Within PBEsol, MgFeC₂ in Amm2 is found to have a calculated density of 4.24 g/cc, an energy relative to the most stable decomposition products of 215 meV/atom and a D(E_F) of 0.48 per eV per atom.

Within r2SCAN+rVV10, TaNi6In in P63/mmc is found to have a calculated density of 11.11 g/cc, a cohesive energy (E_coh) of 5.21 eV per atom and a D(E_F) of 0.182 per eV per atom.

Within r2SCAN+rVV10, Na₅Tm₄Si₄O₁₆F in I-4 is found to have a calculated density of 5.67 g/cc and an energy relative to the most stable decomposition products of 2 meV/atom.

Ba₂HfTiO₆ in P4mm was studied in r2SCAN, where its calculated density equals 7.19 g/cc, its energy relative to the most stable decomposition products equals 2 meV/atom and its cohesive energy (E_coh) equals 6.75 eV per atom.

In the lab, Te4O9 (R-3) shows a density of 5.9 g/cm³ (single crystal). Within r2SCAN+rVV10, Te4O9 in R-3 is found to have a calculated density of 5.98 g/cc, an energy relative to the most stable decomposition products of -6 meV/atom and a cohesive energy (E_coh) of 3.84 eV per atom.

As measured, CdGeO3 (C2/c) has a density of 5.7 g/cm³ (diopside type, direct density measurement). Within r2SCAN, cadmium metagermanate (CdGeO₃) in C2/c is found to have a calculated density of 5.94 g/cc, an energy relative to the most stable decomposition products of 5 meV/atom and a cohesive energy (E_coh) of 4.33 eV per atom.

Within r2SCAN, ScFe₃Si₂ in Pmmn is found to have a calculated density of 5.50 g/cc, an energy relative to the most stable decomposition products of 38 meV/atom, a cohesive energy (E_coh) of 5.00 eV per atom and a D(E_F) of 0.46 per eV per atom.

Within r2SCAN+rVV10, BaSrMgP₂ in Cmc2₁ is found to have a calculated density of 3.66 g/cc, an energy relative to the most stable decomposition products of -22 meV/atom and a cohesive energy (E_coh) of 3.86 eV per atom.

Within r2SCAN+rVV10, KLaSi(CN₂)₄ in P2₁2₁2 is found to have a calculated density of 2.49 g/cc, an energy relative to the most stable decomposition products of 42 meV/atom and a cohesive energy (E_coh) of 5.91 eV per atom.

Within r2SCAN, HfCrB₄ in P6/mmm is found to have a calculated density of 8.53 g/cc, an energy relative to the most stable decomposition products of 35 meV/atom, a cohesive energy (E_coh) of 6.44 eV per atom and a D(E_F) of 0.20 per eV per atom.

Within r2SCAN+U, Sc₃MoO₆ in R-3 is found to have a calculated density of 4.50 g/cc and an energy relative to the most stable decomposition products of 18 meV/atom.

barium cadmium tantalate (Ba₃CdTa₂O₉) in P-3m1 was studied in r2SCAN, where its calculated density equals 7.84 g/cc, its energy relative to the most stable decomposition products equals -50 meV/atom and its cohesive energy (E_coh) equals 6.28 eV per atom.

BiSc₃Te₂ in Cmcm was studied in r2SCAN+rVV10, where its calculated density equals 6.36 g/cc, its energy relative to the most stable decomposition products equals -5 meV/atom, its cohesive energy (E_coh) equals 4.58 eV per atom and its D(E_F) equals 0.51 per eV per atom.

Within r2SCAN, Ta6Mo5Ir in Immm is found to have a calculated density of 14.73 g/cc, an energy relative to the most stable decomposition products of -26 meV/atom, a cohesive energy (E_coh) of 7.25 eV per atom and a D(E_F) of 0.50 per eV per atom.

Ca₆PbO₈ in Fm-3m was studied in r2SCAN, where its calculated density equals 4.34 g/cc, its energy relative to the most stable decomposition products equals 25 meV/atom and its cohesive energy (E_coh) equals 5.33 eV per atom.

Within r2SCAN+U, CuNbO₃F in P-1 is found to have a calculated density of 5.35 g/cc and an energy relative to the most stable decomposition products of 40 meV/atom.

LiGdTe₂ in R-3m was studied in r2SCAN, where its calculated density equals 5.90 g/cc, its energy relative to the most stable decomposition products equals -27 meV/atom and its cohesive energy (E_coh) equals 4.05 eV per atom.

ZrW4O12 in I4/mmm was studied in r2SCAN+rVV10, where its calculated density equals 8.08 g/cc, its energy relative to the most stable decomposition products equals 120 meV/atom, its cohesive energy (E_coh) equals 6.76 eV per atom and its D(E_F) equals 0.25 per eV per atom.

Within r2SCAN, Mg2AlSbN4 in Pmn21 is found to have a calculated density of 4.20 g/cc, an energy relative to the most stable decomposition products of 20 meV/atom and a cohesive energy (E_coh) of 4.39 eV per atom.

Within r2SCAN, Ga₄GeO₇ in Pmn2₁ is found to have a calculated density of 4.46 g/cc, an energy relative to the most stable decomposition products of 142 meV/atom and a cohesive energy (E_coh) of 4.75 eV per atom.

Within r2SCAN+U, BiNiO(AsO₄) in P-1 is found to have a calculated density of 6.71 g/cc and an energy relative to the most stable decomposition products of -12 meV/atom.

NbSiAs in P4/nmm was studied in r2SCAN, where its calculated density equals 6.69 g/cc, its energy relative to the most stable decomposition products equals -75 meV/atom, its cohesive energy (E_coh) equals 5.29 eV per atom and its D(E_F) equals 0.18 per eV per atom.

Ba₃MoN₃ in P6₃/m was studied in HSE06, where its calculated density equals 5.31 g/cc and its energy relative to the most stable decomposition products equals 20 meV/atom.

Nb₂MoRu in Fm-3m was studied in r2SCAN, where its calculated density equals 9.82 g/cc, its energy relative to the most stable decomposition products equals -31 meV/atom, its cohesive energy (E_coh) equals 6.48 eV per atom and its D(E_F) equals 0.43 per eV per atom.

Within r2SCAN+rVV10, PrGaTe₂ in Pmc2₁ is found to have a calculated density of 6.37 g/cc, an energy relative to the most stable decomposition products of 59 meV/atom and a D(E_F) of 0.15 per eV per atom.

YSc₄Zr in Amm2 was studied in PBEsol, where its calculated density equals 4.07 g/cc, its energy relative to the most stable decomposition products equals 24 meV/atom and its D(E_F) equals 1.67 per eV per atom.

Within r2SCAN, Ti₄CN in Imma is found to have a calculated density of 4.69 g/cc, an energy relative to the most stable decomposition products of 36 meV/atom, a cohesive energy (E_coh) of 6.26 eV per atom and a D(E_F) of 0.48 per eV per atom.

Sc6Al2N in Fm-3m was studied in r2SCAN, where its calculated density equals 3.22 g/cc, its energy relative to the most stable decomposition products equals 50 meV/atom, its cohesive energy (E_coh) equals 4.76 eV per atom and its D(E_F) equals 0.90 per eV per atom.

In₃AlO₆ in R-3 was studied in r2SCAN, where its calculated density equals 6.56 g/cc, its energy relative to the most stable decomposition products equals 25 meV/atom and its cohesive energy (E_coh) equals 4.97 eV per atom.

Y₃PtO in Cmcm was studied in r2SCAN, where its calculated density equals 7.67 g/cc, its energy relative to the most stable decomposition products equals 63 meV/atom, its cohesive energy (E_coh) equals 6.00 eV per atom and its D(E_F) equals 0.67 per eV per atom.

Within r2SCAN, Cu2HgGeSe3S in Cm is found to have a calculated density of 6.22 g/cc, an energy relative to the most stable decomposition products of 11 meV/atom, a cohesive energy (E_coh) of 3.15 eV per atom and a D(E_F) of 0.00 per eV per atom.

Within r2SCAN, Ba₂YGaTe₅ in Cmc2₁ is found to have a calculated density of 5.44 g/cc, an energy relative to the most stable decomposition products of 7 meV/atom and a cohesive energy (E_coh) of 4.04 eV per atom.